Computed values

According to r2SCAN on HSE06 geometries, the B$_{N}$-N$_{B}$ associate in h-boron nitride (at the measured lattice, charge +1, spin 1/2, about Cs symmetry, nucleus: B with 3 N at 1.39 to 1.55 Å, 2.45 Å from the atom with the most spin) (remark: in a test radical the isotropic part was over 25% off the all-electron value) has an isotropic ¹¹B hyperfine coupling constant of -10.6 MHz and a ¹¹B anisotropic hyperfine constant b (A∥ = a + 2b) of -1.19 MHz.